Relaxed structures from a DFT study of Si on P's site at the P core of the 90° Shockley partial in InP (F-43m)

They can include metastable forms and reference structures, such as a clean host or a free molecule. Learned potentials proposed many of the starting structures, and made any amorphous part.

The defect in the dipole's cell (In288P287Si, charge -1), relaxed in r2SCAN:
576
Lattice="20.4103 -20.5032 0.021 22.9027 20.5032 -0.0398 0 0 16.707" pbc="T T T"
P 11.425 -10.665 0.026
P 21.138 -7.263 0.002
P 28.302 -7.269 0
In 8.948 -6.367 0.015
In 23.547 -6.4 0
In 30.701 -6.434 0.022
P 30.78 -3.867 0.008
P 37.688 -3.927 0.001
P 8.851 -3.811 0.014
P 23.697 -3.84 -0.004
In 3.959 -2.983 0.004
In 18.932 -2.982 -0.003
P 19.368 -0.45 -0.009
In 1.104 0.425 0.002
In 8.183 0.404 0.034
P 36.875 2.94 -0.007
P 22.074 2.992 -0.013
In 17.38 3.904 -0.007
In 24.492 3.869 -0.015
P 17.444 6.446 0.003
P 24.599 6.421 -0.009
P 31.886 6.361 0.039
In 19.838 7.287 -0.01
In 27.019 7.268 -0.002
In 34.307 7.255 -0.006
P 12.638 9.789 -0.012
P 19.837 9.837 0.004
P 27.054 9.829 -0.009
In 15.031 10.625 0.035
In 22.239 10.691 -0.006
In 29.47 10.683 0.007
P 29.439 13.247 -0.016
P 22.177 13.253 -0.014
In 17.389 14.025 -0.004
In 24.584 14.097 -0.027
In 19.633 17.501 -0.028
P 3.529 -0.443 0.066
In 31.867 3.783 0.114
P 15.001 13.175 0.089
In 14.548 0.595 0.195
In 33.183 -3.088 0.286
P 33.929 -0.615 0.9
In 12.057 0.595 1.461
P 36 -0.626 1.742
P 12.755 -3.717 1.928
In 12.672 -6.295 2.029
P 30.053 -0.501 2.006
In 25.392 0.447 1.99
In 40.845 0.452 2.039
P 11.425 3.038 2.012
In 6.752 3.893 2.031
In 13.788 3.942 2.046
In 9.062 7.277 2.029
In 23.221 17.507 2.049
P 22.836 20.057 2.046
P 17.622 -17.502 2.089
In 20.034 -16.647 2.094
P 19.911 -14.093 2.092
P 27.079 -14.063 2.066
In 15.031 -13.264 2.098
In 22.318 -13.242 2.091
P 15.042 -10.685 2.093
P 22.285 -10.685 2.088
P 29.44 -10.683 2.076
In 31.849 -9.902 2.088
In 10.215 -9.761 2.116
In 17.467 -9.822 2.095
In 24.684 -9.824 2.088
P 31.84 -7.363 2.093
P 17.52 -7.255 2.099
P 24.721 -7.269 2.086
P 10.232 -7.174 2.102
In 19.946 -6.402 2.092
In 27.121 -6.428 2.085
P 27.23 -3.871 2.076
P 5.219 -3.818 2.106
P 20.102 -3.842 2.096
In 36.51 -3.14 2.103
In 22.526 -2.965 2.079
In 29.624 -3.041 2.094
In 7.642 -2.917 2.141
In 15.281 -2.925 2.058
P 15.909 -0.439 2.117
P 22.95 -0.426 2.057
In 4.779 0.427 2.131
In 18.282 0.43 2.107
P 4.388 2.975 2.07
P 18.51 2.985 2.082
P 25.711 2.991 2.062
In 35.543 3.724 2.08
In 28.164 3.828 2.072
In 20.903 3.86 2.083
P 35.509 6.32 2.069
P 21.006 6.415 2.085
P 28.244 6.393 2.081
P 13.841 6.476 2.081
In 30.675 7.242 2.132
In 16.248 7.264 2.093
In 23.41 7.282 2.084
P 16.239 9.81 2.115
P 23.437 9.84 2.082
P 30.709 9.823 2.096
In 18.633 10.66 2.093
In 25.847 10.694 2.081
P 18.581 13.216 2.094
P 25.808 13.258 2.071
In 20.97 14.085 2.076
In 28.224 14.123 2.076
P 20.831 16.645 2.058
In 34.221 -6.541 2.222
P 7.234 -0.377 2.252
P 33.035 2.884 2.251
P 34.161 -4.001 2.409
In 32.353 0.416 2.652
P 12.321 -0.418 3.853
In 28.832 0.429 4.038
In 37.08 0.43 3.992
In 11.643 -2.883 4.087
P 26.451 -0.447 4.125
P 39.558 -0.43 4.055
P 14.925 2.974 4.119
P 7.874 3.104 4.141
In 39.287 3.841 4.131
In 10.265 3.937 4.11
P 10.254 6.479 4.118
P 24.433 16.646 4.142
In 19.633 17.533 4.13
P 21.225 -17.519 4.181
In 23.626 -16.662 4.183
P 16.275 -14.103 4.181
P 23.504 -14.108 4.179
In 25.899 -13.254 4.172
In 18.696 -13.246 4.179
P 11.429 -10.677 4.191
P 18.678 -10.686 4.178
P 25.851 -10.701 4.175
In 28.248 -9.876 4.171
In 13.839 -9.764 4.171
In 21.091 -9.831 4.176
P 21.141 -7.273 4.174
P 28.248 -7.334 4.175
P 13.864 -7.18 4.151
In 30.66 -6.595 4.189
In 16.313 -6.362 4.182
In 23.546 -6.404 4.171
In 9.027 -6.237 4.194
P 30.64 -4.071 4.168
P 37.699 -3.901 4.203
P 16.435 -3.799 4.189
P 23.688 -3.849 4.165
P 9.065 -3.63 4.199
In 3.934 -2.995 4.185
In 18.902 -2.961 4.178
In 26.094 -2.991 4.16
P 3.534 -0.449 4.175
P 19.366 -0.432 4.234
In 1.131 0.431 4.151
In 14.718 0.402 4.193
In 21.796 0.442 4.177
P 29.36 2.947 4.182
P 22.09 2.991 4.166
P 36.847 2.974 4.15
In 17.315 3.834 4.163
In 24.509 3.861 4.156
P 17.41 6.392 4.18
P 24.616 6.42 4.167
P 31.882 6.353 4.243
In 34.31 7.24 4.163
In 12.653 7.286 4.168
In 19.809 7.254 4.178
In 27.034 7.283 4.167
P 12.631 9.826 4.172
P 19.823 9.81 4.175
P 27.08 9.852 4.167
In 15.04 10.613 4.207
In 22.225 10.674 4.166
In 29.5 10.731 4.176
P 22.168 13.236 4.162
P 29.508 13.315 4.16
In 17.391 14.043 4.188
In 24.573 14.086 4.162
In 31.85 3.775 4.332
P 15.021 13.154 4.263
In 8.358 0.584 4.381
In 32.926 -3.126 4.49
P 32.253 -0.636 5.129
In 10.845 0.588 5.65
P 30.175 -0.632 5.95
P 36.119 -0.502 6.137
In 40.816 0.432 6.148
In 29.583 -3.126 6.24
In 25.365 0.453 6.242
P 11.43 3.037 6.174
P 25.698 2.99 6.246
In 13.821 3.857 6.222
In 28.129 3.86 6.243
P 13.834 6.413 6.238
In 9.065 7.273 6.221
P 23.423 9.835 6.24
P 25.799 13.238 6.248
In 20.968 14.106 6.246
In 28.21 14.099 6.244
P 20.825 16.667 6.219
In 23.22 17.52 6.23
P 22.846 20.074 6.194
P 17.598 -17.516 6.262
In 20.017 -16.662 6.267
P 19.9 -14.104 6.27
P 27.08 -14.067 6.274
In 22.31 -13.252 6.268
In 15.071 -13.22 6.269
P 15.055 -10.653 6.256
P 22.276 -10.693 6.268
P 29.447 -10.683 6.261
In 31.851 -9.881 6.29
In 10.225 -9.764 6.277
In 17.481 -9.812 6.264
In 24.675 -9.831 6.26
P 17.531 -7.254 6.256
P 24.706 -7.278 6.263
P 31.843 -7.339 6.3
P 10.235 -7.177 6.277
In 27.109 -6.453 6.266
In 19.955 -6.403 6.261
In 12.673 -6.297 6.263
P 27.191 -3.9 6.262
P 5.199 -3.847 6.264
P 20.108 -3.849 6.254
P 12.744 -3.713 6.268
In 36.506 -3.051 6.278
In 22.531 -2.976 6.256
In 7.609 -2.923 6.265
In 15.25 -2.909 6.3
P 6.99 -0.433 6.315
P 22.957 -0.441 6.261
In 4.621 0.422 6.297
In 18.124 0.436 6.309
P 4.379 2.982 6.257
P 18.487 2.98 6.256
In 20.895 3.849 6.253
In 35.635 3.847 6.28
In 6.754 3.885 6.256
P 21.003 6.406 6.263
P 28.234 6.416 6.264
P 35.556 6.407 6.255
In 16.231 7.245 6.272
In 23.412 7.277 6.264
In 30.661 7.269 6.306
P 16.225 9.794 6.29
P 30.717 9.842 6.263
In 18.62 10.645 6.263
In 25.838 10.672 6.264
P 18.589 13.201 6.262
In 34.237 -6.533 6.369
P 15.663 -0.374 6.416
P 33.217 2.941 6.432
P 34.189 -3.987 6.486
In 33.842 0.466 6.824
P 10.575 -0.434 8.027
In 29.128 0.439 8.193
In 37.357 0.405 8.17
In 25.893 -13.204 8.347
P 25.871 -10.654 8.35
In 28.275 -9.823 8.346
P 13.896 -7.227 8.328
In 16.335 -6.394 8.35
P 16.486 -3.841 8.345
P 23.696 -3.839 8.349
In 18.931 -2.985 8.349
In 26.103 -2.962 8.343
In 11.271 -2.902 8.258
P 19.367 -0.454 8.344
P 39.741 -0.452 8.281
P 26.646 -0.437 8.26
In 21.77 0.442 8.328
P 36.875 2.938 8.347
P 7.931 2.983 8.322
P 22.074 2.984 8.343
P 29.39 2.978 8.312
P 15.002 3.106 8.334
In 10.293 3.892 8.274
In 17.378 3.904 8.349
In 24.495 3.858 8.331
In 39.29 3.854 8.325
P 10.254 6.44 8.301
P 24.601 6.395 8.346
In 12.657 7.247 8.326
In 34.303 7.256 8.347
P 12.645 9.789 8.34
P 19.83 9.843 8.337
P 27.081 9.835 8.345
P 29.446 13.25 8.339
P 22.169 13.263 8.318
In 24.58 14.094 8.345
P 24.453 16.659 8.315
In 19.638 17.493 8.324
P 21.215 -17.521 8.357
In 23.613 -16.66 8.361
P 16.278 -14.09 8.362
P 23.509 -14.099 8.357
In 18.699 -13.237 8.361
P 11.421 -10.664 8.375
P 18.675 -10.676 8.358
In 13.844 -9.797 8.352
In 21.09 -9.823 8.356
P 21.138 -7.263 8.356
P 28.303 -7.268 8.355
In 8.951 -6.365 8.368
In 23.547 -6.399 8.353
In 30.702 -6.434 8.377
P 30.781 -3.867 8.363
P 37.691 -3.932 8.353
P 8.854 -3.809 8.368
In 3.96 -2.98 8.361
P 3.53 -0.439 8.419
In 1.105 0.426 8.356
In 8.185 0.407 8.386
P 17.445 6.446 8.357
P 31.882 6.364 8.393
In 19.842 7.294 8.361
In 27.006 7.278 8.352
In 15.042 10.622 8.387
In 22.249 10.689 8.366
In 29.482 10.684 8.352
P 15.007 13.173 8.441
In 17.398 14.019 8.352
In 14.547 0.594 8.549
In 31.863 3.786 8.466
In 33.184 -3.089 8.642
P 33.93 -0.616 9.256
In 12.056 0.595 9.815
P 36.002 -0.629 10.096
P 12.754 -3.717 10.281
In 25.391 0.446 10.344
P 17.621 -17.505 10.443
In 20.033 -16.648 10.448
P 19.911 -14.093 10.446
P 27.081 -14.061 10.419
In 22.318 -13.242 10.444
P 15.038 -10.684 10.447
P 22.285 -10.685 10.441
P 29.446 -10.682 10.43
In 31.857 -9.903 10.441
In 17.464 -9.822 10.448
In 24.684 -9.823 10.442
P 31.844 -7.363 10.446
P 24.72 -7.268 10.439
In 19.945 -6.403 10.446
In 27.12 -6.425 10.438
In 12.672 -6.295 10.383
P 27.228 -3.867 10.429
P 20.101 -3.844 10.45
In 22.525 -2.966 10.433
In 29.623 -3.039 10.447
In 15.279 -2.928 10.412
P 30.051 -0.498 10.36
P 22.95 -0.429 10.411
In 40.845 0.449 10.393
P 4.389 2.977 10.424
P 11.424 3.038 10.366
P 18.499 2.971 10.435
P 25.71 2.987 10.416
In 35.541 3.724 10.434
In 20.89 3.848 10.436
In 28.158 3.834 10.426
In 6.754 3.894 10.384
In 13.787 3.942 10.399
P 35.507 6.321 10.422
P 21.006 6.385 10.439
P 28.239 6.398 10.435
P 13.841 6.475 10.434
In 9.064 7.278 10.382
In 16.249 7.264 10.446
In 23.405 7.306 10.437
Si 23.44 9.842 10.436
P 30.712 9.826 10.45
In 18.65 10.651 10.446
In 25.829 10.688 10.436
P 18.59 13.21 10.448
P 25.835 13.27 10.425
In 20.984 14.076 10.43
In 28.231 14.14 10.43
P 20.834 16.64 10.411
In 23.222 17.507 10.402
P 22.837 20.058 10.399
In 15.028 -13.264 10.452
In 10.216 -9.76 10.469
P 17.519 -7.256 10.453
P 10.234 -7.173 10.456
P 5.23 -3.802 10.459
In 36.515 -3.144 10.456
In 7.65 -2.906 10.494
P 15.905 -0.445 10.47
In 4.782 0.429 10.484
In 18.277 0.42 10.46
In 30.668 7.246 10.485
P 16.247 9.809 10.469
In 34.227 -6.544 10.575
P 7.239 -0.368 10.606
P 33.032 2.886 10.604
P 34.165 -4.003 10.762
In 32.352 0.418 11.005
P 12.32 -0.418 12.208
In 37.082 0.428 12.345
In 11.644 -2.882 12.442
P 39.559 -0.436 12.409
In 28.83 0.432 12.392
P 21.225 -17.518 12.534
In 23.626 -16.662 12.537
P 16.275 -14.103 12.533
P 23.505 -14.107 12.532
In 25.9 -13.253 12.525
In 18.696 -13.246 12.532
P 11.425 -10.676 12.549
P 18.677 -10.686 12.531
P 25.852 -10.701 12.527
In 28.249 -9.875 12.522
In 13.836 -9.764 12.526
In 21.09 -9.831 12.53
P 21.141 -7.273 12.528
P 28.248 -7.333 12.527
P 13.863 -7.181 12.505
In 30.661 -6.595 12.54
In 16.312 -6.363 12.537
In 23.545 -6.403 12.525
In 9.029 -6.234 12.548
P 30.641 -4.071 12.519
P 16.434 -3.801 12.543
P 23.687 -3.848 12.52
In 3.934 -2.992 12.535
In 18.901 -2.964 12.532
In 26.092 -2.988 12.515
P 3.535 -0.446 12.527
P 26.448 -0.444 12.484
In 1.131 0.432 12.503
In 14.716 0.402 12.547
In 21.795 0.438 12.531
P 29.356 2.95 12.536
P 14.923 2.973 12.473
P 22.09 2.983 12.518
P 36.847 2.972 12.503
P 7.874 3.107 12.496
In 17.312 3.835 12.514
In 39.286 3.84 12.484
In 10.266 3.938 12.464
In 24.511 3.851 12.517
P 17.411 6.391 12.534
P 24.619 6.394 12.518
P 10.256 6.48 12.472
In 34.307 7.241 12.517
In 12.654 7.287 12.521
In 19.811 7.26 12.514
In 27.022 7.293 12.52
P 12.638 9.827 12.527
P 27.108 9.859 12.52
In 22.233 10.671 12.502
In 29.511 10.732 12.538
P 22.16 13.246 12.537
P 29.515 13.318 12.512
In 17.4 14.038 12.539
In 24.568 14.082 12.498
P 24.435 16.646 12.495
In 19.638 17.525 12.485
P 37.702 -3.906 12.558
P 9.068 -3.627 12.553
P 19.365 -0.436 12.588
P 31.878 6.355 12.596
P 19.815 9.814 12.55
In 15.051 10.61 12.563
P 15.027 13.152 12.618
In 8.359 0.589 12.736
In 31.846 3.778 12.685
In 32.927 -3.126 12.841
P 32.253 -0.637 13.481
In 10.844 0.588 14.005
P 30.175 -0.632 14.302
P 36.119 -0.501 14.49
In 40.816 0.432 14.5
P 11.431 3.037 14.529
P 22.846 20.074 14.546
P 17.597 -17.516 14.615
In 20.017 -16.662 14.62
P 19.9 -14.104 14.623
P 27.08 -14.067 14.628
In 22.31 -13.252 14.622
In 15.071 -13.22 14.622
P 15.055 -10.653 14.61
P 22.276 -10.693 14.621
P 29.447 -10.683 14.613
In 31.851 -9.881 14.641
In 10.225 -9.764 14.639
In 17.481 -9.812 14.618
In 24.675 -9.831 14.612
P 17.532 -7.254 14.61
P 24.706 -7.278 14.616
P 10.235 -7.177 14.633
In 27.109 -6.453 14.618
In 19.955 -6.403 14.615
In 12.673 -6.297 14.618
P 27.191 -3.9 14.615
P 5.199 -3.847 14.615
P 20.108 -3.849 14.609
P 12.744 -3.713 14.623
In 29.583 -3.126 14.592
In 36.506 -3.051 14.628
In 22.53 -2.976 14.612
In 7.609 -2.923 14.617
P 22.957 -0.441 14.617
In 25.364 0.453 14.604
P 4.379 2.982 14.612
P 18.487 2.98 14.607
P 25.697 2.99 14.615
In 20.895 3.849 14.598
In 35.635 3.848 14.632
In 6.754 3.886 14.612
In 13.822 3.857 14.576
In 28.129 3.86 14.599
P 13.834 6.413 14.593
P 21.004 6.406 14.607
P 28.234 6.417 14.614
P 35.556 6.407 14.607
In 16.231 7.245 14.621
In 9.066 7.273 14.574
In 23.412 7.277 14.592
P 23.423 9.835 14.624
P 30.718 9.841 14.632
In 18.62 10.645 14.621
In 25.837 10.672 14.593
P 18.589 13.201 14.624
P 25.799 13.238 14.592
In 20.968 14.107 14.605
In 28.21 14.1 14.59
P 20.825 16.667 14.585
In 23.22 17.52 14.577
P 31.843 -7.339 14.652
In 34.237 -6.533 14.719
In 15.25 -2.909 14.654
P 6.989 -0.433 14.668
In 4.62 0.422 14.651
In 18.124 0.436 14.66
In 30.661 7.269 14.662
P 16.225 9.795 14.658
P 34.189 -3.987 14.838
P 15.663 -0.374 14.77
P 33.217 2.941 14.784
In 33.842 0.466 15.175
P 10.573 -0.435 16.382
In 29.131 0.436 16.546
In 37.355 0.407 16.523
In 11.269 -2.903 16.613
P 26.648 -0.441 16.617
P 39.74 -0.446 16.635
In 10.292 3.891 16.629
P 21.214 -17.522 16.711
In 23.612 -16.66 16.715
P 16.279 -14.089 16.714
P 23.508 -14.1 16.71
In 18.7 -13.237 16.714
In 25.892 -13.204 16.7
P 18.676 -10.676 16.711
P 25.869 -10.655 16.702
In 13.848 -9.797 16.707
In 21.091 -9.823 16.709
In 28.274 -9.824 16.698
P 13.897 -7.227 16.682
In 16.337 -6.392 16.704
P 16.488 -3.84 16.699
In 26.104 -2.965 16.698
In 21.771 0.446 16.682
P 7.931 2.98 16.677
P 29.394 2.976 16.665
P 15.004 3.107 16.688
In 39.29 3.855 16.677
P 10.252 6.439 16.655
In 12.655 7.246 16.679
P 24.45 16.658 16.667
